{"compound": "trigonal PtB(10-10) surface", "space_group": "P-3m1", "system": "10.6 Å thick", "method": "r2SCAN", "surface energy γ [J m-2]": 1.64}
{"compound": "tetragonal Sc4AsTe3(100) surface", "space_group": "I4/mmm", "system": "11.4 Å thick", "method": "PBEsol", "N(E) within ~0.2 eV of E_F [states/eV per atom]": 0.704}